At the r2SCAN+rVV10 level, a shorted capacitor of wurtzite GaN (0001) between V(110) electrodes (8 cation planes thick, bcc V strained to fit the film, single domain, planes counted from the interface that the polarization points away from) (remark: not checked against measurements; an interface reacted) shows a Bader charge averaged over the cations in cation plane 1 of 0.89 e, a Bader charge averaged over the cations in cation plane 2 of 1.61 e, a Bader charge averaged over the cations in cation plane 3 of 1.62 e, a Bader charge averaged over the cations in cation plane 4 of 1.62 e, a Bader charge averaged over the cations in cation plane 5 of 1.62 e and a Bader charge averaged over the cations in cation plane 6 of 1.62 e.
At the r2SCAN molecular dynamics level, one impact of a neutral 25 eV Kr atom on uncovered Mo(110) substrate (impacting along the normal, in-plane distances 0.87 Å from the uppermost Mo and 0.84 Å from an Mo 2.1 Å below the top, at 0 K) (remark: one trajectory, not a mean) shows a largest depth attained by Kr along the inward normal from the uppermost host atom (negative above it) of -0.99 angstrom, a closest-approach distance r_min of the projectile to any molybdenum atom of 1.76 angstrom and a max. recoil energy (target Mo atoms) of 11.57 eV.
At the HISS level, an O dangling bond (backed by one Si) with F in place of the O near the interface of amorphous SiO₂ on monolayer MoS₂ (in the amorphous SiO₂, 0.5 Å away from interface 1) (remark: one site in one model; shallow levels aren't counted) shows a most stable charge state from VBM to CBM of ML MoS₂ of 0.00 e.
At the RPBE//rev-vdW-DF2 level, the reaction cyclo[CCHCHCHCH]* → CHCHCHCHC* on Si-terminated hexagonal MoSi2(10-11) (remark: not checked against measurements) shows a reaction energy with each species adsorbed separately of -0.23 eV.
At the r²SCAN level, an O atom (bonded to 2 In and 2 Zn; 3.93 Å from the defect) at an O vacancy (charge +2; the missing O was bonded to 2 In and 1 Ga; nearest metals Ga at 2.1 Å, In at 2.3 Å, In at 3.2 Å, In at 3.2 Å and Zn at 4.0 Å) in underdense amorphous InGaZnO₄ of density 4.75 g/cm³ (remark: such values missed their lab check; a learned potential made the glass; includes a lasting rearrangement of the glass) shows a C_Q (e²qQ/h) of ¹⁷O of 2.09 MHz and an electric field gradient asymmetry parameter of 0.80.
At the r2SCAN+rVV10 level, the band of the antisymmetric C-H stretch of CH3 bonded to O (2 modes per cell) at the reacting site before the step OMe* → O* + CH3* (earlier: OMe is adsorbed alone) on bare (0001)-oriented Ru (computational cell 1.0 nm² in area) shows a bond length averaged over the stretching bonds of 1.093 angstrom and a Cartesian harmonic force constant k coupling the two atoms along their bond of 30.0 eV/Å².
According to r2SCAN+rVV10, the etch step *GaF + *NH + HF(g) → *GaF-F + *NH-H (HF splitting its H-F bond over GaF and NH) on GaN(101̄0) surface with one terminal Ga-F bond per top-layer Ga and one terminal N-H bond per top-layer N (simulation box with 0.99 nm² in-plane area) (remark: not checked against measurements) has a forward barrier from the adsorbed state of 1.69 eV, an E(TS) − E(separated reactants) of 1.06 eV and an E_a,rev of 0.35 eV.
According to optB88-vdW//rev-vdW-DF2, the reaction CH3CH(CH3)OH* → CH3CH(CH3)O* + H* on Ir(111) precovered with 1.9 (EtCp) per nm² (1.61 nm² cell) (remark: the same calculation in rev-vdW-DF2 missed its lab check on clean surfaces' barriers) has an activation energy from the adsorbed reactant of 0.56 eV.
At the B3LYP-D4/C-PCM level, the second transition state in the aqueous cleavage of the Si-O bond of Si(OH)3-OH by water (helped by HF) (3 further explicit waters, etchant at 1 mol/L, associative path; at this point: H transfer) shows a Si(central)–O(leaving) bond length of 1.686 angstrom and a magnitude of the imaginary vibrational frequency of 341 cm^-1.
According to r²SCAN, polar orthorhombic (Pca21) HfO2 with Ba on 3.12% of the cation sites and Mo on 3.12% of the cation sites (stress-free, one quasi-random Hf30BaMoO64 cell, single domain, axis 1 the long one and 3 along the polarization as counted from fluorite) (remark: not checked against measurements; functionals disagree widely) has a piezoelectric stress coefficient e33 of -1.72 C/m².
At the r2SCAN+rVV10 level, the reaction SiH2(NEt2)2 → SiH2(NEt2)* + NEt2* (dissociative adsorption) on pristine α-quartz SiO₂(0001) reconstructed to close the surface with siloxane bridges (simulation box cross-sectional area: 1.44 nm2) shows a zero-point correction to the adsorption energy of the unreacted molecule of 0.00 eV.
According to HSE, an O vacancy near the interface of SiO2 on the polar faces of 4H-SiC (1.2 Å into the amorphous SiO2 from interface 2, the C face, (000-1), of 4H-SiC against SiO2, total charge 0, reaction: Si-Si + H2O → Si-OH + H-Si) (remark: one path at one site in one model; not checked against measurements) has a total-energy change from initial to final state of -2.20 eV.
According to DD-r2SCAN + one-dimensional multiphonon theory with HSE06 coupling, vanadium (V, which isn't a vacancy) on Ti's site in anatase TiO2 (space group I41/amd) (net spin 0 μB at charge +1 and 1 μB at charge 0) (remark: the carrier changes its orbital on the way; the host also self-traps holes; such values missed their lab check badly, and real capture can be far faster) has a hole capture cross-section σ_p at room temperature via direct multiphonon emission, defect charge q = 0 before capture of 1.9e-21 cm².
According to PBE0-D3(BJ)/SMD//B3LYP-D4, the aqueous oxidation of the Ge-Ge bond of Ge(GeH3)(OH)2-GeH3 (a cluster model of germanium) by Br2 (3 further explicit waters, etchant at 1 mol/L, one-step oxidation) (remark: this method missed its lab check; the change with temperature is unreliable; ωB97M-V's barriers for Ge and SiGe are far above those from measured etch rates) has a log10 of the Eyring rate constant per bond (s⁻¹) at 80 °C and 1 M etchant of 3.2.
According to r2SCAN on HSE06 geometries, Mo on C's site in C (space group Fd-3m) (charge +1, spin 1/2, about C2v symmetry, nucleus: C with 4 C at 1.54 to 1.56 Å, 2.94 Å from the atom with the most spin, mean of 4 alike) has a site spin magnetisation (Voronoi-cell integration) of 0.002 electrons.
According to ωB97M-V//r2SCAN+rVV10, Ta(NtBu)(NEt2)3 adsorbed on hydroxylated wurtzite ZnO(0001), with 5.6 bridging OH per nm² (coverage 0.69 per nm², intact) (remark: not checked against measurements; partly dissociated, with a bond stretched by over 18%; the slab has an unscreened polarization field; a bond of the surface opens) has a ΔE_ads (negative means binding) of -2.44 eV.